DFT results

Compound, Case, Functional, Remark, Additional thermal resistivity at 300 K [m K/kW]
β-silicon nitride, "B incorporated on the N sublattice (B(N)), 2c (on the threefold axis) N site, neutral, B relaxed off the site, 1e20 defects/cm³, averaged over directions", HSE06 (partly with r²SCAN force constants) + T-matrix and Boltzmann transport, the same calculation in r2SCAN missed its lab check; this method makes the pure crystal's conductivity far too high, 2.6